DFT results

Q: What does PBEsol give for In3GaSb4 (space group Pm-3m) (remark: doubtful: the cell and its end members may not have kept one structure)?
A: The formation energy referenced to the Fm$\bar{3}$m phases of InSb and GaSb is 20.50 meV/atom.